Q: What does PBE0@PBE give for B3 ZnO?
A: The computed maximum gap around the Fermi energy is 3.191 eV and the computed electronic gap between occupied and empty levels is 3.191 eV.
Experiment gives ZnO (F-43m) a band gap of 3.27 eV (zinc blende).

Q: What does HSE06 give for Sb substituting for Se (next to 3 Cd and 1 Mg) in MgCdSe2 (space group P3m1) (1 in 18)?
A: The computed maximum gap around the Fermi energy is 1.067 eV, the computed electronic gap between occupied and empty levels is 0.468 eV, the total spin magnetic moment of the cell is 1 μ_B and the maximum atom-resolved spin moment is 0.271 μ_B.